Simulation summary

DFT (r2SCAN) gives MoAlSi (space group Fdd2, No. 43) a √⟨v_F²⟩ of 2.89 10⁵ m/s, an ωp,a of 2.45 eV, a ħω_p,b of 1.67 eV and a plasma frequency along the c axis of 2.32 eV.
DFT (r2SCAN) gives Y₂NiOs₃Si₄ (space group P-4m2, No. 115) a shear modulus of 92 GPa and an E of 234 GPa.
r2SCANh predicts that Hg₂Cd₂TeSe₃ (space group C2, No. 5) has a computed band gap of 0.66 eV.
DFT (r2SCAN) predicts that Zr4C2O (space group C2/m) has an elongation of the equilibrium crystal shape of 1.01, an equilibrium crystal shape (ECS) flatness of 1.18, an area fraction of the dominant facet family in the Wulff shape of 42 %, an average surface energy of the equilibrium crystal shape of 1.91 J/m2, an energy of formation of a 5 nm nanocrystal of -1.196 eV per atom and a sphericity of the Wulff shape of 0.89.
DFT (r2SCAN) predicts that Y₇CuIr₁₆O₄₈ (space group P31m, No. 157) (remark: the magnetic order is undecided) has a maximum local moment m_max of 0.66 μB, a saturation magnetisation μ_0M_s of 0.03 T and a min(E_non-FM) − EFM of -3 meV per magnetic atom.
DFT (r2SCAN) predicts that Mn₂Ni₃In (space group P-3m1, No. 164) has an atomic volume of 13.3 Å³ per atom.
DFT (r2SCAN) gives Ti₂VMo₃Os (space group Pnma, No. 62) an atomic volume of 15.0 Å³ per atom.
DFT (r2SCAN) predicts that a (10-11)-oriented surface of HfN (hafnium nitride) (space group P6₃/mmc, No. 194) has an E_surf of 2.33 J/m2.
r2SCAN+rVV10 predicts that MgBe₂S₃ (space group Cmc2₁, No. 36) has a net magnetic moment μ of 0.00 μB per atom.
hybrid DFT (HSE06) gives Y₂AlBN₄ (space group I-4, No. 82) a net magnetic moment μ of 0.00 μB per atom.
DFT (r2SCAN) gives Ta2Mo2GaB4 (space group Immm) a shear modulus of 129 GPa and an E of 334 GPa.
DFT (r2SCAN) predicts that a (10-14)-oriented surface of BaThAs₂ (space group R-3m, No. 166) has an E_surf of 0.56 J/m2.
DFT (r2SCAN) predicts that Ti₂Au₄N (space group P-3m1, No. 164) (non-spin-polarized) has an atomic volume of 15.3 Å³ per atom.
DFT (r2SCAN) gives AgPd3S4 (space group P2/m) a shear modulus of 26 GPa and an E of 72 GPa.
r2SCAN+rVV10 gives a (211)-oriented surface of In₂Se₂S (space group I4₁md, No. 109) an E_surf of 0.46 J/m2.
r2SCAN+U predicts that SrW2O6 (space group C2/m) has a crystal density of 7.07 g/cm³ and a decomposition energy ΔEd (compound minus competing phases) of 80 meV per atom.
a fit to the RPA's screening (on r2SCAN's bands) predicts that CaBAsO5 (space group P31) has an inverse screening length μ of 1.44 Å⁻¹.
r2SCAN+rVV10 gives BiAlS₃ (space group Cm, No. 8) a computed electronic band gap of an unsupported layer of 2.43 eV.
DFT (r2SCAN) gives Li₃Cu₂Al₅S₁₀ (space group Pna2₁, No. 33) a heat of formation of -1.28 eV per atom.
DFT-PBEsol gives Mn₄AuB₄ (space group Immm, No. 71) a net magnetic moment μ of 0.00 μB per atom.
hybrid DFT (HSE06) gives OsAs₄ (space group P2₁/c, No. 14) a computed smallest valence-to-conduction band separation at the same k-point of 0.87 eV.
hybrid DFT (HSE06) gives Ba3NdInO6 (space group R-3c) a heat of formation of -2.61 eV per atom.
DFT (r2SCAN) gives AcCo2Si2 (space group P21/c) a net magnetic moment μ of 0.00 μB per atom.
r2SCAN+rVV10 predicts that LiY₂AgTe₄ (space group P-4, No. 81) has a crystal density of 5.62 g/cm³, a decomposition energy ΔEd (compound minus competing phases) of 30 meV per atom and an atomisation energy per atom of 4.21 eV per atom.
r2SCAN+rVV10 gives TiNb₁₂Se₂₅ (space group Pm, No. 6) a computed band gap of 0.00 eV.
HSEsol gives Cs₂Cd₃Te₄ (space group Ibam, No. 72) a heat of formation of -0.83 eV per atom.
r2SCAN+D4 predicts that a (0001)-oriented surface of Nb₉C₃P₅SBr (space group P3m1, No. 156) has an E_surf of 0.23 J/m2.
DFT (r2SCAN) gives LiCu₂Cd₄Ga₃Se₁₀ (space group C2, No. 5) a computed band gap of 0.82 eV.
DFT (r2SCAN) predicts that a (011)-oriented surface of ScTiCo₂Si₂ (space group P2₁/c, No. 14) has a r2SCAN energy change on adsorption of N₂ without dissociation of -1.26 eV.
DFT (LDA) predicts that Zr₇N₈ (space group Fmm2, No. 42) has a heat of formation of -1.99 eV per atom.
r2SCAN+rVV10 predicts that a (111)-oriented surface of PdP₄F₁₂ (space group I-43m, No. 217) has an E_surf of 0.12 J/m2.
DFT (r2SCAN) gives Sr2BN2Cl (space group Pnma) a computed band gap of 3.21 eV.